Computed values

Task: estimate the RPBE result for the O_{i}–Vac_{Si} center in YSi (Cmcm, no. 63) (remark: not checked against measurements).
Answer: ΔE_f relative to the most stable O site (Y-rich limit set by E_f = 0 for a native defect) 0.00 eV, ΔE_f relative to the most stable O site (Si-rich limit set by E_f = 0 for a native defect) 2.32 eV and defect formation energy relative to the lowest-energy O site, with chemical potentials halfway between their extremes 0.71 eV

Task: estimate the r²SCAN result for Cl incorporated on the C sublattice adjacent to vanadium incorporated on the Si sublattice in 4H-SiC (P6_3mc, no. 186) (most favourable atomic arrangement for each defect charge) (remark: not checked against measurements).
Answer: transition level ε(+3/+2) measured from the VBM 0.45 eV, pressure dependence of the (+3/+2) level above E_V, d(E_T − E_V)/dP 5 meV/GPa and d[E_C − ε(+3/+2)]/dP -3 meV/GPa

Q: What does dielectric-dependent r²SCAN hybrid on r²SCAN geometries give for Ti on Si's site at the 90° Shockley partial in Si (Fd-3m, no. 227) (Burgers vector 1/6⟨112⟩, line along ⟨110⟩, glide plane (111), core structure: glide set, with the single-period reconstruction, one defect per 15.4 Å of line) (remark: the same calculation in r2SCAN missed its lab check; the clean core has a lower form, which was corrected for)?
A: The segregation energy to the dislocation for charge state 0, sign chosen so that positive means attraction is 1.42 eV.

Task: estimate the r²SCAN+rVV10 result for zinc-blende Al0.75Sc0.25N co-doped with 2.08% Be on the cation sublattice and 2.08% O on the anion sublattice (zero stress, one Al35Sc12BeN47O special quasirandom structure (SQS)).
Answer: mean Bader charge on Al atoms 2.49 e, mean Bader charge on Sc atoms 1.87 e, mean Bader charge on Be atoms 1.73 e, mean Bader charge on N atoms -2.33 e and mean Bader charge on O atoms -1.66 e

Q: What does RPBE give for Rh(111)-supported Pt2 cluster (adsorbed without reacting with the surface) (remark: the same calculation in r2SCAN+rVV10 missed its lab check)?
A: The relative energy of the upright or heaped isomer with respect to the flat-lying isomer is 1.78 eV.

Task: estimate the TASK result for a (V_S + 2F) defect near the interface of amorphous HfO2 with a MoS2 monolayer (z = 1.5 Å into the MoS2 monolayer, with z = 0 at interface 1) (remark: one site in one model; the same calculation in HSE06 missed its lab check).
Answer: E(0/-1) − E_v, 1L-MoS2 1.51 eV

Task: estimate the r²SCAN ΔSCF on r²SCAN+rVV10 geometries result for a surface O atom (bonded to Si, and to Sb of the adsorbate; 0.4 Å below the adsorbate-free surface's top heavy atom) beside the adsorbed product of the step O-Sb(OEt)2* + H → O-Sb(OEt)(OCHMe)* + H2 (earlier: Sb(OEt)3 binds at O-H and loses OEt as EtOH) on α-cristobalite SiO2(101) with 4.9 single silanols per nm² (coverage 0.61 per nm²) (remark: its lab check passed, but had no case like this; the product may have lower forms; less sure, as electrons probably drifted into a level that the hole pulls down).
Answer: binding energy E_b of the oxygen 1s level with respect to the vacuum level of the surface without adsorbates (calibrated to one measured line) 537.02 eV, O 1s core-level shift with respect to the substrate line -0.95 eV and O 1s XPS shift due to final-state effects, measured from the substrate's own peak -0.65 eV

Q: What does r²SCAN on HSE06 geometries give for Au on Al's site in wurtzite AlN (P63mc) (charge +2, spin 1, about C3v symmetry, nucleus: Al with 4 N at 1.87 to 1.96 Å, 3.11 Å from the atom with the most spin, mean of 3 alike) (remark: the isotropic part lacks core polarization)?
A: The ²⁷Al Fermi contact coupling A_iso is 1.88 MHz and the ²⁷Al anisotropic hyperfine constant b (A∥ = a + 2b) is 0.41 MHz.